Computed values

Formula & Symmetry & Case & expt. & Functional & Result \\
\hline
ordered AlP$_{0.25}$As$_{0.5}$Sb$_{0.25}$ & Pmm2 & - & - & PBE+D3 & calculated smallest direct gap 0.955 eV \\
CsCl-type LiHg & Pm$\bar{3}$m & +1.5% uniaxial strain along [110], other dimensions held & - & PBEsol & mean distance to the nearest neighbour 2.835 Å; shortest distance from Li to its first shell of neighbours 2.835 Å; longest distance from Li to its first shell of neighbours 2.863 Å \\
antifluorite potassium oxide & - & +1.6% uniaxial strain along [111] & unstrained K2O (Fm-3m): static permittivity 16 (at 450 MHz) & PBEsol & static dielectric constant 8.8 \\
MgHgF4 & Cmmm & - & - & LDA & volume 13.4 Å³/atom \\
Sc$_2$Ge$_2$Te$_5$ & P$\bar{3}$m1 & -1.6% biaxial strain in the (10-10) plane & - & rev-vdW-DF2 & energy relative to the unstrained cell 3.696 meV/atom; mean in-plane stress, positive in tension -1.303 GPa \\
LiNbCl$_6$ (lithium hexachloroniobate) & R$\bar{3}$ & - & - & vdW-DF & volume 25.2 Å³/atom \\
ordered Si$_{2.5}$Ge$_{0.5}$P$_4$ & Pm & - & - & PBEsol & density of states within about 0.4 eV of the Fermi level 0.142 states/eV per atom \\
HfZr3O8 & Pmm2 & +2.4% biaxial strain in the (100) plane & - & PBE0@PBE & calculated band gap 6.86 eV \\
LiBiCl$_6$ & R$\bar{3}$ & +2% uniaxial strain along [0001], other dimensions held & - & HSE06+D3(BJ) & calculated band gap 1.83 eV \\
K2RbBiBr6 & Fm-3m & - & - & r2SCAN & volume 44.1 Å³/atom \\
Sn$_3$Se$_5$S & - & nanosheet, +2% biaxial strain in its plane & - & r2SCAN+rVV10 & calculated smallest direct gap 1.514 eV \\
Cd$_2$Ta$_2$O$_7$ (cadmium pyrotantalate) & Fd$\bar{3}$m & - & - & PBEsol & electron effective mass 0.30 m_e \\
Nb3Mo3C4 & P4mm & at 2.5 GPa & - & LDA & calculated band gap 0.00 eV \\
FePtNi$_6$ & P4/mmm & -1.5% uniaxial strain along [001] & - & PBE & magnetic moment 0.85 μB/atom \\
Co$_5$Ag$_6$Cu & P3m1 & -2.4% biaxial strain in the (10-10) plane & - & PBE & density of states within about 0.4 eV of the Fermi level 0.773 states/eV per atom; spin polarisation near the Fermi level -61.40 %; largest spin moment on one atom 1.804 μB; energy relative to the unstrained cell 11.68 meV/atom; mean in-plane stress, positive in tension -5.416 GPa \\
CdAlS2F & P4/mmm & - & - & LDA & bulk modulus 107 GPa \\